Calculated properties

Task: estimate the r2SCAN meta-GGA result for TiP2O7 (space group P63/m, No. 176).
Answer: volume 13.7 Å³ per atom

Q: What does rev-vdW-DF2 give for a Cu2Te3(20-1) slab (space group C2/m, No. 12)?
A: The work function is 4.84 eV.

Q: What does PET-OMAD, anharmonic (SCPH), static frequency at 300 K, on a structure that the potential relaxed and DFT didn't give for AgHg2BSe4 (space group I-4) (temperature: 300)?
A: The static frequency of the lowest optical mode at Γ at 300 K by SCPH in a learned potential is 20 cm⁻¹.

Task: estimate the r2SCAN with independent particles and HSE06's gap, at 589 nm result for HfSn3O8 (space group Pmmm, No. 47) (gap: HSE06, wavelength: 589, thickness: 500).
Answer: refractive index at 589 nm, if that lies below the direct gap 2.00 and birefringence at 589 nm, if that lies below the direct gap 0.088

Q: What does r2SCAN meta-GGA give for ScTa2O6 (space group P321, No. 150)?
A: The elongation of the equilibrium shape is 1.02, the flatness of the equilibrium shape is 1, the mean surface energy of the equilibrium shape is 1.20 J/m², the formation energy of a 5 nm particle is -3.076 eV per atom and the sphericity of the equilibrium shape is 0.96.

Q: What does r2SCAN meta-GGA give for the (100) surface of Li6Cu4Zn4BeSi5S20 (space group I-4)?
A: The surface energy is 0.63 J/m².

Q: What does r2SCAN meta-GGA give for an AgZn2AlS4(102) slab (space group I-42m, No. 121)?
A: The ionization potential is 6.07 eV.

Task: estimate the r2SCAN meta-GGA result for Lu17Al15O48 (space group P-1, No. 2).
Answer: electron self-trapping energy 0.90 eV, depth of the self-trapped electron's level 2.36 eV and depth of the level of an electron self-trapped on Lu 2.36 eV

Task: estimate the r2SCAN+U result for Mg3W2O8(O2) (space group C2/c, No. 15).
Answer: density 5.90 g/cm³ and energy above competing phases 123 meV/atom

Q: What does r2SCAN+rVV10 give for CsGaO2 (space group I-42d)?
A: The density is 5.57 g/cm³, the energy above competing phases is -119 meV/atom and the cohesive energy is 4.43 eV/atom.

Q: What does r2SCAN+rVV10 give for a RbTaNb2O8(021) slab (space group Cmmm, No. 65) (remark: the crystal distorts in a learned potential)?
A: The semilocal electron affinity is 4.19 eV and the semilocal ionisation energy is 6.23 eV.

Q: What does r2SCAN+rVV10 give for Tl3TaS4 (space group I-43m, No. 217)?
A: The net moment is 0.00 μB per atom.

Q: What does GGA-PBEsol give for a MgCd2BeTe4(102) slab (space group I-4, No. 82)?
A: The surface energy is 0.33 J/m².

Q: What does r2SCAN meta-GGA give for AcOCl (space group P4/nmm, No. 129)?
A: The energy of formation is -3.52 eV per atom.

Task: estimate the r2SCAN+rVV10 result for K3RaSrBi3S8 (space group R-3m).
Answer: density 4.87 g/cm³, energy above competing phases 10 meV/atom and cohesive energy 3.72 eV/atom

Task: estimate the r2SCAN meta-GGA result for CdZnGe2P4 (space group I-4).
Answer: shear modulus 46 GPa and Young's modulus 116 GPa

Q: What does r2SCAN+rVV10 give for VO(NO3)3 (space group P21/c, No. 14)?
A: The shear modulus is 5 GPa and the Young's modulus is 14 GPa.

Task: estimate the a learned potential, on a structure that the potential relaxed and DFT didn't result for LiLuTe5 (space group Cmcm).
Answer: volume by a learned potential, on a structure that it relaxed and DFT didn't 33.54 Å³ per atom, formation energy by a learned potential, on a structure that it relaxed and DFT didn't -0.762 eV per atom and energy above rivals by a learned potential, on a structure that it relaxed and DFT didn't 90 meV per atom

Q: What does HSE06 hybrid DFT give for Gd8Hf8O27 (space group P-4m2, No. 115)?
A: The calculated band gap with spin-orbit coupling is 1.49 eV.

Experiment gives KCN (Fm-3m) a formation enthalpy of -113 kJ/mol, or -0.3904 eV/atom (298 K).
Task: estimate the r2SCAN+rVV10 result for antiferroelectric KCN.
Answer: energy of formation -0.38 eV per atom

Q: What does r2SCAN meta-GGA give for a Ca2NiHfO6(110) slab (space group P21/c, No. 14) (non-spin-polarized) (remark: may be polar)?
A: The surface energy is 1.80 J/m².

Q: What does r2SCAN meta-GGA give for LiSiSe2 (space group P-1, No. 2)?
A: The energy of formation is -0.86 eV per atom.

Experimentally, BAs (F-43m) has a bulk modulus of 142 GPa (cubic, single crystal).
Task: estimate the r2SCAN meta-GGA result for c-BAs.
Answer: bulk modulus 141 GPa

Q: What does r2SCAN meta-GGA give for Ca3Pd2 (space group R-3)?
A: The net moment is 0.00 μB per atom.

Q: What does r2SCAN meta-GGA give for Cs2MgSi4Te8 (space group I-42m, No. 121)?
A: The shear modulus is 3 GPa and the Young's modulus is 8 GPa.

Task: estimate the HSE06 hybrid DFT result for GaCr2RhO6 (space group C2/c).
Answer: energy of formation -1.87 eV per atom

Task: estimate the r2SCAN meta-GGA result for Pt8Pb (space group I4/mmm).
Answer: shear modulus 42.5 GPa and Young's modulus 120 GPa

Task: estimate the r2SCAN meta-GGA result for LaPrHo2Sb2Se2 (space group I4/mmm).
Answer: shear modulus 40 GPa and Young's modulus 102 GPa

Task: estimate the r2SCAN meta-GGA result for a TiTcSi(101) slab (space group Pnma, No. 62).
Answer: work function 4.25 eV

Task: estimate the r2SCAN meta-GGA result for a La3Tm2Ru2(110) slab (space group C2/c, No. 15).
Answer: work function 2.60 eV

Task: estimate the r2SCAN+rVV10 result for an Y2MgPo4(100) slab (space group Pnma, No. 62).
Answer: surface energy 0.48 J/m²

Q: What does r2SCAN meta-GGA give for TaNb2AuC2S (space group P3m1)?
A: The calculated band gap is 0.00 eV.